Calculated properties

- trigonal ZrTiVN3 in P3m1, using the ZrTiNbN3 cell parameters: PBEsol density of states within about 0.2 eV of the Fermi energy 0.540 states/eV per atom
- hexagonal AgAu4In in P-6m2: PBEsol density of states within about 0.2 eV of the Fermi energy 0.283 states/eV per atom
- ScInO3 in I4/mcm: PBE ρ_calc 5.274 g cm⁻³, mean nearest-neighbour (NN) spacing 2.124 Å, unit-cell parameter a 5.791 Å, c 7.803 Å, mean distance between the indium site and the 6 closest atoms 2.125 Å
- monoclinic AlSc2N3 in C2/m, C2/m ordering, 44% unlike pairs: LDA volume per atom 10.0 Å^3/atom
- MgPtAgGa in F-43m: r2SCAN calculated E_g 0.00 eV
- cubic Mo6AlSi in Pm-3: PBE volume per atom 15.1 Å^3/atom
- R8 silicon: GFN1-xTB (tight binding) aggregate shear-wave velocity V_S 4.364 km/s, elastic Debye temperature θ_D 531.9 K [lab value: Si (Fd-3m): transverse speed of sound = 5.32 km/s (298 K, quasi-isotropic); Si (diamond, Fd-3m): Debye temperature = 658 K]
- rhombohedral lithium bismuthate (LiBiO3) in R-3: PBE energy relative to the R-3c phase -6.32 meV per atom
- zinc-blende tin carbide in F-43m: HSE06 calculated direct band gap 1.465 eV
- orthorhombic Ba2SrZr3O9 in Cmmm: PW91 (remark: doubtful: it includes the strain energy of another functional's geometry) E_f -3.34 eV per atom
- GaB5N5P in P3m1, +2.4% biaxial strain in the (0001) plane: GFN1-xTB (tight binding) (remark: doubtful: it relaxed to a cell whose proportions differ from the given one's by over 8%) calculated E_g 0.00 eV
- rhombohedral EuSrAsI in R3m, applied [1-100]–[0001] shear of +2.25%: PET-OMat-S (machine-learned potential) total energy per atom referenced to zero strain 0.974 meV per atom, shearing stress (τ) 0.398 GPa
- B27 titanium monosilicide, [010] axis strained uniaxially by -1.5%: PBE lowest optical-branch frequency at the BZ center (negative for an imaginary mode) 164.8 cm⁻¹
- 1T-TiSe2 in P-3m1, at 0.5 GPa: PBE+D3(BJ) volume change -1.119 %
- orthorhombic Ta2WMoS8 in Pmm2: PBE+D3(BJ) density of states within about 0.4 eV of the Fermi energy 0.332 states/eV per atom
- orthorhombic MgPb in Pmma, (001) in-plane biaxial strain of +3%: MACE-MPA-0 (machine-learned potential) (remark: doubtful: the result may have an error that comes from the set-up or the analysis) lowest optical-branch frequency at the BZ center (negative for an imaginary mode) 103.0 cm⁻¹